When the reaction Mo(CO)6 → Mo(CO)5* + CO on α-cristobalite SiO2(101) with 4.9 OCH3 per nm² (1.63 nm² cell, gas at 10 Pa) is calculated with transition-state theory on rev-vdW-DF2//r²SCAN+rVV10 (remark: this method missed its lab check on sticking probabilities; a lower, reacted state exists), the Arrhenius activation energy Ea with the adsorbed state as initial state, T = 250 °C is 1.41 eV, the log10[k(250 °C)/s⁻¹] for the adsorbed precursor state reacting is -0.8, the log10 kr (reverse reaction, kr in s⁻¹) at 250 °C is 9.7 and the log10 of the reaction probability at 250 °C is -15.2.
When tricarbonyl(trimethylenemethane)ruthenium adsorbed on a full inhibitor layer of octylphosphonic acid (bound by OctPO3H2 → PC8H18O3* + ½ H2; 5.7 per nm²), less one molecule per cell, on bare ruthenium(0001) (1.57 nm² of surface per supercell) is calculated with transition-state theory on r²SCAN+rVV10 (remark: not checked against measurements; the reference layer relaxed to a lower form; with estimated vibrations), the Arrhenius activation energy of molecular desorption at 250 °C is 0.47 eV, the log10 of the attempt frequency for molecular desorption in s⁻¹ at 250 °C is 17.6, the lg(k_des/s⁻¹), molecular desorption, T = 150 °C is 11.9 and the lg(k_des/s⁻¹), molecular desorption, T = 250 °C is 13.0.
We ran rev-vdW-DF2//r²SCAN+rVV10 on the reaction Mo(CO)6 → Mo(CO)5* + CO* at a full inhibitor layer of N,N-dimethylaniline (bound by PhNMe2 → C8H10N* + ½ H2; 2.0 per nm²), less one molecule per cell, on bare Mo(110) (1.54 nm² cell) (remark: not checked against measurements; an unconfirmed saddle) and found that its ΔE‡ relative to the separated reactants is -4.68 eV, its surface reaction barrier starting from the adsorbed state is 0.32 eV and its shift of the transition-state energy by the inhibitor, inhibited less uninhibited surface, each at its best site is -0.06 eV.
When MoCl5 adsorbed on a full inhibitor layer of octylphosphonic acid (bound by OctPO3H2 → OctPO3H2*; 4.5 per nm²), less one molecule per cell, on a-Al₂O₃ slab with 7.2 surface OH per nm² (1.11 nm² of surface per supercell) is calculated with transition-state theory on HSE06-D3(BJ)//r²SCAN+rVV10 (remark: not checked against measurements; one patch of a glass that a learned potential made; the reference layer relaxed to a lower form; the slab has a lower form; with estimated vibrations), the Arrhenius activation energy of molecular desorption at 400 °C is 0.96 eV, the lg(k_des/s⁻¹), molecular desorption, T = 250 °C is 7.2, the lg(k_des/s⁻¹), molecular desorption, T = 400 °C is 9.3 and the lg(k_des/s⁻¹), molecular desorption, T = 550 °C is 10.6.
When the reaction O-H* + Ru(C6H6)(chd) → O-Ru(C6H6)(chd·H)* (Ru(C6H6)(chd) = (benzene)(1,3-cyclohexadiene)ruthenium) on β-Si₃N₄(0001) surface with OH and NH densities of 6.0 and 6.0 nm⁻², respectively (cell footprint 1.50 nm², gas pressure set to 10 Pa) is calculated with transition-state theory on rev-vdW-DF2//r²SCAN+rVV10 (remark: this method missed its lab check on sticking probabilities; a lower path may exist; the saddle may be that of another motion; the slab has a lower form), the Arrhenius activation energy Ea with the adsorbed state as initial state, T = 250 °C is 0.78 eV, the log10[k(250 °C)/s⁻¹] for the adsorbed precursor state reacting is 5.0, the log10 kr (reverse reaction, kr in s⁻¹) at 250 °C is 12.1 and the log10 of the site-normalised forward rate (s⁻¹) at 250 °C, reverse step neglected is -4.1.
We ran transition-state theory on r²SCAN+rVV10 on the reaction MoCl5 → MoCl4* + Cl* at a full inhibitor layer of (dimethylamino)trimethylsilane (bound by SiMe3(NMe2) → SiC4H12N* + CH3*; 1.1 per nm²) on bare WC(0001), ending in W (0.88 nm² cell, gas at 10 Pa) (remark: not checked against measurements; an upper limit; other bonds change too; with estimated vibrations) and found that its log₁₀ of the net reaction rate per surface site (s⁻¹) at 250 °C, side reactions ignored is 4.1, its log₁₀ of the net reaction rate per surface site (s⁻¹) at 400 °C, side reactions ignored is 4.1 and its log₁₀ of the net reaction rate per surface site (s⁻¹) at 550 °C, side reactions ignored is 4.0.
We ran transition-state theory on HSE06-D3(BJ)//r²SCAN+rVV10 on the reaction O-H* + Ru(EtCp)2 → O-Ru(EtCp)* + EtCpH (Ru(EtCp)2 = bis(ethylcyclopentadienyl)ruthenium) on hydroxylated w-ZnO(0001) with 5.6 bridging OH nm⁻² (cell footprint 1.08 nm², gas pressure set to 10 Pa) (remark: r2SCAN+rVV10 missed its lab check on sticking probabilities; a higher saddle may lie on the way; the polar slab has an unscreened field) and found that its Arrhenius activation energy Ea with the adsorbed state as initial state, T = 250 °C is 1.99 eV, its log10[k(250 °C)/s⁻¹] for the adsorbed precursor state reacting is -6.7, its log10 kr (reverse reaction, kr in s⁻¹) at 250 °C is 9.5 and its log10 of the reaction probability at 250 °C is -14.4.
When the reaction Ru(tmm)(CO)3 → Ru(tmm)(CO)2* + CO (Ru(tmm)(CO)3 = tricarbonyl(trimethylenemethane)ruthenium) on TiN(111) fully covered by NH groups sitting where the next N atoms would be (cell footprint 0.93 nm², gas pressure set to 10 Pa) is calculated with transition-state theory on optB88-vdW//r²SCAN+rVV10 (remark: r2SCAN+rVV10 missed its lab check on sticking probabilities; a product has no bond to the surface, and might desorb), the log₁₀ of the net reaction rate per surface site (s⁻¹) at 150 °C, side reactions ignored is -11.1, the log₁₀ of the net reaction rate per surface site (s⁻¹) at 250 °C, side reactions ignored is -8.7, the log₁₀ of the net reaction rate per surface site (s⁻¹) at 350 °C, side reactions ignored is -7.1 and the log₁₀ of the net reaction rate per surface site (s⁻¹) at 450 °C, side reactions ignored is -5.9.
When the reaction C2H5S2* → C2H5S* + S* at a full inhibitor layer of 1,2-ethanedithiol (bound by ethanedithiol → C2H5S2* + ½ H2; 3.4 per nm²) on bare tungsten(110) (1.48 nm² of surface per supercell) is calculated with optB88-vdW//r²SCAN+rVV10 (remark: r2SCAN+rVV10 missed its lab check on layers' densities and losses), the energy barrier to reaction is 0.24 eV.
When the reaction MoO2Cl2 → MoO2Cl* + Cl* at a full inhibitor layer of butanethiol (bound by BuSH + OH* → C4H9S* + H2O; 5.7 per nm²), less one molecule per cell, on wurtzite CoO(0001) with 5.7 bridging OH per nm² (a model of cobalt's native oxide) (1.40 nm² cell) is calculated with rev-vdW-DF2//r²SCAN+rVV10 (remark: not checked against measurements; a product has no bond to the surface, and might desorb; a surface atom is drawn up, over an unknown barrier; this method nearly closes the oxide's gap), the energy of the adsorbed products relative to the separated reactants is -0.96 eV.
We ran transition-state theory on HSE06-D3(BJ)//r²SCAN+rVV10 on the reaction Ru(C6H6)(chd) → Ru(C6H6)* + chd (Ru(C6H6)(chd) = (benzene)(1,3-cyclohexadiene)ruthenium) on hydroxylated ZrO₂(1̄11) in the monoclinic phase, with 4.5 bridging OH/nm² (cell footprint 1.33 nm², gas pressure set to 10 Pa) (remark: r2SCAN+rVV10 missed its lab check on sticking probabilities; a lower path may exist) and found that its log₁₀ of the net reaction rate per surface site (s⁻¹) at 150 °C, side reactions ignored is -12.5, its log₁₀ of the net reaction rate per surface site (s⁻¹) at 250 °C, side reactions ignored is -10.4, its log₁₀ of the net reaction rate per surface site (s⁻¹) at 350 °C, side reactions ignored is -8.9 and its log₁₀ of the net reaction rate per surface site (s⁻¹) at 450 °C, side reactions ignored is -7.8.
We ran r²SCAN+rVV10 on the reaction Ru(tmm)(CO)3 → Ru(tmm)(CO)2* + CO* (Ru(tmm)(CO)3 = tricarbonyl(trimethylenemethane)ruthenium) at a full inhibitor layer of acetylacetone (enol) (bound by Hacac → C5H7O2* + ½ H2; 2.7 per nm²) on bare copper(111) (1.48 nm² of surface per supercell) (remark: not checked against measurements; the inhibitors move aside, over an unknown barrier; the top may be a constrained point on the way into the layer) and found that its shift of the transition-state energy by the inhibitor, inhibited less uninhibited surface, each at its best site is 0.89 eV.
We ran ωB97M-V//r²SCAN+rVV10 on the reaction [C2H4S2]H* + Hf(NMe2)4 → [C2H4S2]Hf(NMe2)3* + HNMe2 (Hf(NMe2)4 = tetrakis(dimethylamido)hafnium) at a full inhibitor layer of 1,2-ethanedithiol (bound by ethanedithiol + OH* → C2H5S2* + H2O; 3.3 per nm²), less one molecule per cell, on a-HfO₂ slab with 6.7 surface OH per nm² (1.19 nm² of surface per supercell) (remark: not checked against measurements; one patch of a glass that a learned potential made) and found that its ΔE‡ relative to the separated reactants is -0.73 eV, its energy of the adsorbed products relative to the separated reactants is -1.64 eV and its overall reaction energy, separated reactants to separated products is -0.88 eV.
We ran r²SCAN+rVV10 on the reaction Ru(EtCp)* + H2 → RuH* + EtCpH on a-Ta₂O₅ at 4.7 OH nm⁻² with surface-bound O-Ru(EtCp)* from the Ru(EtCp)(pyrrolyl) + O-H* ligand-exchange step with pyrrole elimination (1.27 nm² of surface per supercell) (remark: one patch of a glass that a learned potential made; the slab has a lower form) and found that its ΔZPE‡ relative to the separated reactants is 0.21 eV.
We ran transition-state theory on optB88-vdW//r²SCAN+rVV10 on the reaction Ru(C6H6)(chd·H)* + H2 → RuH(C6H6)(chd·H)* + H* (with that H on an atom that held the fragment) on a-TiO₂/O-Ru(C₆H₆)(chd·H)* with 4.1 OH nm⁻², formed via O-H* + Ru(C₆H₆)(chd) → O-Ru(C₆H₆)(chd·H)* (cell footprint 1.46 nm², gas pressure set to 10 Pa) (remark: not checked against measurements; a by-product's leaving isn't counted; a lower path may exist; a product has no bond to the surface, and might desorb; one patch of a glass that a learned potential made; other bonds change too; the product can fall back, so it assumes a further step that takes 1 s; with estimated vibrations) and found that its log₁₀ of the net reaction rate per surface site (s⁻¹) at 150 °C, side reactions ignored is -10.4, its log₁₀ of the net reaction rate per surface site (s⁻¹) at 250 °C, side reactions ignored is -10.1, its log₁₀ of the net reaction rate per surface site (s⁻¹) at 350 °C, side reactions ignored is -9.9 and its log₁₀ of the net reaction rate per surface site (s⁻¹) at 450 °C, side reactions ignored is -9.8.
We ran optB88-vdW//r²SCAN+rVV10 on the reaction Ru(chd)(CO)3 → Ru(chd)(CO)2* + CO (Ru(chd)(CO)3 = tricarbonyl(1,3-cyclohexadiene)ruthenium) on disordered RuO₂ layer on Ru(0001), with 3.8 OH per nm² (a model of ruthenium's native oxide) (1.57 nm² of surface per supercell) (remark: not checked against measurements; its electronic state is in doubt; one patch of a glass that a learned potential made) and found that its ΔE_rxn (separated reactants → separated products, surface annealed) is -0.25 eV.